* diffusion of the pair of substitutional Al and a vacancy on Si sites along the (011) twin boundary in MnP-type NiSi: r2SCAN (remark: not checked against measurements) segregation energy from the same defect in bulk NiSi (negative if bound) -0.28 eV